B2NP (I-42d), +1% uniaxial strain along [100] by M06-SX → calculated energy gap 3.29 eV